WMo2Si6 (C222), -2.4% uniaxial strain along [001] by r2SCAN meta-GGA => strain energy Es 9.754 meV/atom, stress along the uniaxial loading direction (positive for tension) -9.901 GPa
orthorhombic SrPbTi2O6 (Pmm2), +1.2% strain applied along the [010] axis by DFT (PBE) => strain energy Es 0.795 meV/atom, stress along the uniaxial loading direction (positive for tension) 1.372 GPa
orthorhombic MnFe2Ni3 (Pmmm), -3.6% (100) biaxial strain, out-of-plane dimension fixed by PET-OMat-S (machine-learned potential) => strain energy Es 28.08 meV/atom, average in-plane normal stress (+ tensile, − compressive) -8.325 GPa
LaYCo4P4 (C2/m), -2% biaxial strain in the (001) plane by SevenNet-0 (machine-learned potential) => strain energy Es 7.526 meV/atom, average in-plane normal stress (+ tensile, − compressive) -4.257 GPa
orthorhombic HgCdSeTe (Pmm2), under biaxial strain of -1.5% in the (010) plane by DFT (PBEsol) => strain energy Es 3.114 meV/atom, average in-plane normal stress (+ tensile, − compressive) -1.020 GPa
tetragonal ordered In0.5Al0.5P (P-4m2), +1.6% (001) biaxial strain, out-of-plane dimension fixed by PW91 => strain energy Es 5.848 meV/atom, average in-plane normal stress (+ tensile, − compressive) 2.372 GPa
MgZnO2 (P4/mmm), +2% uniaxial strain along [100], other dimensions held by DFT (PBE) => strain energy Es 4.278 meV/atom, stress along the uniaxial loading direction (positive for tension) 5.381 GPa
orthorhombic Fe3Co5 (Pmm2), +1.5% uniaxial deformation along [001], cell otherwise fixed by MACE-MPA-0 (machine-learned potential) => strain energy Es 2.686 meV/atom, stress along the uniaxial loading direction (positive for tension) 4.919 GPa
β-quartz SiO2, +2% uniaxial deformation along [11-20], cell otherwise fixed by Vashishta (force field) => strain energy Es 1.408 meV/atom, stress along the uniaxial loading direction (positive for tension) 1.647 GPa
tetragonal Hg4S2TeSe (P-4m2), under biaxial strain of +2.4% in the (110) plane by CHGNet 0.3.0 (machine-learned potential) => strain energy Es 1.670 meV/atom, average in-plane normal stress (+ tensile, − compressive) 0.374 GPa
trigonal GeSnS3Se (P3m1), under biaxial strain of -3% in the (0001) plane by r2SCAN+D3(BJ) => strain energy Es 22.76 meV/atom, average in-plane normal stress (+ tensile, − compressive) -5.646 GPa
orthorhombic ordered Sn0.125Si0.375Ge0.5 (Amm2), under biaxial strain of -3% in the (010) plane by DFT-LDA => strain energy Es 20.38 meV/atom, average in-plane normal stress (+ tensile, − compressive) -4.081 GPa